CaPdAuBi (No. 216) by r2SCAN meta-GGA => intraband plasma frequency 4.37 eV, RMS Fermi velocity 7.17 ×10⁵ m/s, resistivity–mean free path product (ρλ) 19.0 ×10⁻¹⁶ Ω m²
Mg2PtSn2 (No. 2) by r2SCAN meta-GGA => intraband plasma frequency 4.44 eV, RMS Fermi velocity 6.85 ×10⁵ m/s, resistivity–mean free path product (ρλ) 18.8 ×10⁻¹⁶ Ω m², plasma frequency along the direction where it is lowest 3.39 eV, maximum plasma frequency 5.19 eV, ρλ product along the best axis 15.1 ×10⁻¹⁶ Ω m²
Pt2FeAl (No. 59) by r2SCAN meta-GGA => intraband plasma frequency 4.25 eV, RMS Fermi velocity 5.00 ×10⁵ m/s, resistivity–mean free path product (ρλ) 15.6 ×10⁻¹⁶ Ω m², plasma frequency along the direction where it is lowest 2.68 eV, maximum plasma frequency 4.96 eV, ρλ product along the best axis 11.9 ×10⁻¹⁶ Ω m²
SrAgGe (No. 44) by r2SCAN meta-GGA => intraband plasma frequency 2.66 eV, RMS Fermi velocity 4.54 ×10⁵ m/s, resistivity–mean free path product (ρλ) 36.8 ×10⁻¹⁶ Ω m², plasma frequency along the direction where it is lowest 2.53 eV, maximum plasma frequency 2.77 eV, ρλ product along the best axis 27.9 ×10⁻¹⁶ Ω m²
Y3FeTe (No. 11) by r²SCAN+rVV10 => intraband plasma frequency 1.58 eV, RMS Fermi velocity 1.87 ×10⁵ m/s, resistivity–mean free path product (ρλ) 39.4 ×10⁻¹⁶ Ω m², plasma frequency along the direction where it is lowest 0.93 eV, maximum plasma frequency 2.06 eV, ρλ product along the best axis 24.5 ×10⁻¹⁶ Ω m²
Ta2WFe (No. 123) by r2SCAN meta-GGA => intraband plasma frequency 5.37 eV, RMS Fermi velocity 5.33 ×10⁵ m/s, resistivity–mean free path product (ρλ) 9.98 ×10⁻¹⁶ Ω m², plasma frequency along the direction where it is lowest 5.35 eV, maximum plasma frequency 5.39 eV, ρλ product along the best axis 9.76 ×10⁻¹⁶ Ω m²
Ba2ZrTaS6 (P21/c) by r2SCAN meta-GGA => intraband plasma frequency 3.12 eV, RMS Fermi velocity 6.30 ×10⁵ m/s, resistivity–mean free path product (ρλ) 31.8 ×10⁻¹⁶ Ω m², plasma frequency along the direction where it is lowest 3.08 eV, maximum plasma frequency 3.17 eV, ρλ product along the best axis 31.3 ×10⁻¹⁶ Ω m²
FeNiRh (No. 44) by r2SCAN meta-GGA => intraband plasma frequency 5.30 eV, RMS Fermi velocity 4.44 ×10⁵ m/s, resistivity–mean free path product (ρλ) 11.5 ×10⁻¹⁶ Ω m², plasma frequency along the direction where it is lowest 5.19 eV, maximum plasma frequency 5.43 eV, ρλ product along the best axis 10.2 ×10⁻¹⁶ Ω m²
GaSnS3 (No. 4) by r²SCAN+rVV10 => intraband plasma frequency 1.94 eV, RMS Fermi velocity 4.14 ×10⁵ m/s, resistivity–mean free path product (ρλ) 54.7 ×10⁻¹⁶ Ω m², plasma frequency along the direction where it is lowest 0.68 eV, maximum plasma frequency 2.63 eV, ρλ product along the best axis 28.8 ×10⁻¹⁶ Ω m²
CsCl-type HfRu by r2SCAN meta-GGA => intraband plasma frequency 4.26 eV, RMS Fermi velocity 8.34 ×10⁵ m/s, resistivity–mean free path product (ρλ) 23.0 ×10⁻¹⁶ Ω m²
La2Au4Ga3Ge (No. 115) by r2SCAN meta-GGA => intraband plasma frequency 4.66 eV, RMS Fermi velocity 6.19 ×10⁵ m/s, resistivity–mean free path product (ρλ) 14.7 ×10⁻¹⁶ Ω m², plasma frequency along the direction where it is lowest 3.44 eV, maximum plasma frequency 5.17 eV, ρλ product along the best axis 12.3 ×10⁻¹⁶ Ω m²
Li4ZrNbTe2O12 (No. 1) by r2SCAN meta-GGA => intraband plasma frequency 1.88 eV, RMS Fermi velocity 3.48 ×10⁵ m/s, resistivity–mean free path product (ρλ) 48.9 ×10⁻¹⁶ Ω m², plasma frequency along the direction where it is lowest 1.78 eV, maximum plasma frequency 2.00 eV, ρλ product along the best axis 44.9 ×10⁻¹⁶ Ω m²
SrTiIr2Al (No. 119) by r2SCAN meta-GGA => intraband plasma frequency 3.30 eV, RMS Fermi velocity 4.08 ×10⁵ m/s, resistivity–mean free path product (ρλ) 19.6 ×10⁻¹⁶ Ω m², plasma frequency along the direction where it is lowest 2.95 eV, maximum plasma frequency 3.46 eV, ρλ product along the best axis 18.4 ×10⁻¹⁶ Ω m²
ScZrSi2 (No. 38) by r2SCAN meta-GGA => intraband plasma frequency 3.34 eV, RMS Fermi velocity 4.52 ×10⁵ m/s, resistivity–mean free path product (ρλ) 20.3 ×10⁻¹⁶ Ω m², plasma frequency along the direction where it is lowest 2.47 eV, maximum plasma frequency 4.40 eV, ρλ product along the best axis 11.6 ×10⁻¹⁶ Ω m²
Ca2NiIr2 (No. 71) by r2SCAN meta-GGA => intraband plasma frequency 5.55 eV, RMS Fermi velocity 7.35 ×10⁵ m/s, resistivity–mean free path product (ρλ) 12.3 ×10⁻¹⁶ Ω m², plasma frequency along the direction where it is lowest 1.37 eV, maximum plasma frequency 7.86 eV, ρλ product along the best axis 6.36 ×10⁻¹⁶ Ω m²
LiBi2PtO6 (P21/c) by r2SCAN meta-GGA => intraband plasma frequency 1.39 eV, RMS Fermi velocity 1.47 ×10⁵ m/s, resistivity–mean free path product (ρλ) 40.8 ×10⁻¹⁶ Ω m², plasma frequency along the direction where it is lowest 1.13 eV, maximum plasma frequency 1.64 eV, ρλ product along the best axis 32.0 ×10⁻¹⁶ Ω m²
RhPt12Sn3 (No. 123) by r2SCAN meta-GGA => intraband plasma frequency 3.03 eV, RMS Fermi velocity 2.83 ×10⁵ m/s, resistivity–mean free path product (ρλ) 17.6 ×10⁻¹⁶ Ω m², plasma frequency along the direction where it is lowest 1.95 eV, maximum plasma frequency 3.44 eV, ρλ product along the best axis 14.2 ×10⁻¹⁶ Ω m²
CrRh2Al8 (Immm) by r2SCAN meta-GGA => intraband plasma frequency 2.47 eV, RMS Fermi velocity 4.55 ×10⁵ m/s, resistivity–mean free path product (ρλ) 40.1 ×10⁻¹⁶ Ω m², plasma frequency along the direction where it is lowest 1.10 eV, maximum plasma frequency 3.83 eV, ρλ product along the best axis 18.3 ×10⁻¹⁶ Ω m²
Ta2Fe3Al (P63/mmc) by r2SCAN meta-GGA => intraband plasma frequency 1.93 eV, RMS Fermi velocity 2.07 ×10⁵ m/s, resistivity–mean free path product (ρλ) 30.6 ×10⁻¹⁶ Ω m², plasma frequency along the direction where it is lowest 1.83 eV, maximum plasma frequency 2.11 eV, ρλ product along the best axis 25.8 ×10⁻¹⁶ Ω m²
La2VN3 (No. 15) by r2SCAN meta-GGA => intraband plasma frequency 1.55 eV, RMS Fermi velocity 2.24 ×10⁵ m/s, resistivity–mean free path product (ρλ) 49.3 ×10⁻¹⁶ Ω m², plasma frequency along the direction where it is lowest 0.96 eV, maximum plasma frequency 1.80 eV, ρλ product along the best axis 37.2 ×10⁻¹⁶ Ω m²
Y2MnPt4Al3 (No. 115) by r2SCAN meta-GGA => intraband plasma frequency 2.37 eV, RMS Fermi velocity 2.63 ×10⁵ m/s, resistivity–mean free path product (ρλ) 26.3 ×10⁻¹⁶ Ω m², plasma frequency along the direction where it is lowest 2.23 eV, maximum plasma frequency 2.44 eV, ρλ product along the best axis 25.8 ×10⁻¹⁶ Ω m²
Rh2NiGa (Fm-3m) by r2SCAN meta-GGA => intraband plasma frequency 4.65 eV, RMS Fermi velocity 3.44 ×10⁵ m/s, resistivity–mean free path product (ρλ) 11.9 ×10⁻¹⁶ Ω m², current spin polarization 55 %
Ba2MgZn4Ga3 (No. 115) by r2SCAN meta-GGA => intraband plasma frequency 4.45 eV, RMS Fermi velocity 6.36 ×10⁵ m/s, resistivity–mean free path product (ρλ) 16.7 ×10⁻¹⁶ Ω m², plasma frequency along the direction where it is lowest 3.99 eV, maximum plasma frequency 4.67 eV, ρλ product along the best axis 15.0 ×10⁻¹⁶ Ω m²
Sr4PtZn3 (No. 25) by r2SCAN meta-GGA => intraband plasma frequency 3.42 eV, RMS Fermi velocity 4.40 ×10⁵ m/s, resistivity–mean free path product (ρλ) 21.0 ×10⁻¹⁶ Ω m², plasma frequency along the direction where it is lowest 2.29 eV, maximum plasma frequency 4.32 eV, ρλ product along the best axis 14.6 ×10⁻¹⁶ Ω m²